First-principles data

gaseous ZrF3(OH), name: trifluoro(hydroxo)zirconium / binary-encounter-Bethe (BEB) theory on G0W0 levels//ωB97X-D3(BJ) (remark: not checked against measurements) / total EI cross section (15 eV): 0.199 Å² / total EI cross section (20 eV): 1.82 Å² / total EI cross section (30 eV): 4.59 Å² / total EI cross section (50 eV): 7.52 Å² / total EI cross section (70 eV): 8.78 Å² / total EI cross section (100 eV): 9.33 Å²
gaseous InFCl2, name: dichlorofluoroindium / binary-encounter-Bethe (BEB) theory on G0W0 levels//ωB97X-D3(BJ) (remark: not checked against measurements) / total EI cross section (15 eV): 1.07 Å² / total EI cross section (20 eV): 3.56 Å² / total EI cross section (30 eV): 6.96 Å² / total EI cross section (50 eV): 10.2 Å² / total EI cross section (70 eV): 11.1 Å² / total EI cross section (100 eV): 11.1 Å²
gaseous c-C4HF7, name: heptafluorocyclobutane / binary-encounter-Bethe (BEB) theory on G0W0 levels//ωB97X-D3(BJ) (remark: not checked against measurements) / total EI cross section (15 eV): 0.204 Å² / total EI cross section (20 eV): 1.59 Å² / total EI cross section (30 eV): 5.81 Å² / total EI cross section (50 eV): 10.8 Å² / total EI cross section (70 eV): 13.1 Å² / total EI cross section (100 eV): 14.1 Å²
gaseous SnF4(OMe2), name: (dimethyl ether)tetrafluorotin / binary-encounter-Bethe (BEB) theory on G0W0 levels//ωB97X-D3(BJ) (remark: not checked against measurements) / total EI cross section (15 eV): 0.242 Å² / total EI cross section (20 eV): 2.72 Å² / total EI cross section (30 eV): 7.49 Å² / total EI cross section (50 eV): 12.4 Å² / total EI cross section (70 eV): 14.2 Å² / total EI cross section (100 eV): 14.8 Å²
gaseous c-C4F8O, name: octafluorotetrahydrofuran / binary-encounter-Bethe (BEB) theory on G0W0 levels//ωB97X-D3(BJ) (remark: not checked against measurements) / total EI cross section (15 eV): 0.102 Å² / total EI cross section (20 eV): 1.51 Å² / total EI cross section (30 eV): 6.09 Å² / total EI cross section (50 eV): 11.8 Å² / total EI cross section (70 eV): 14.4 Å² / total EI cross section (100 eV): 15.7 Å²
gaseous OF2, name: oxygen difluoride / binary-encounter-Bethe (BEB) theory on G0W0 levels//ωB97X-D3(BJ) (remark: not checked against measurements) / total EI cross section (15 eV): 0.0533 Å² / total EI cross section (20 eV): 0.431 Å² / total EI cross section (30 eV): 1.61 Å² / total EI cross section (50 eV): 3.04 Å² / total EI cross section (70 eV): 3.69 Å² / total EI cross section (100 eV): 4.04 Å²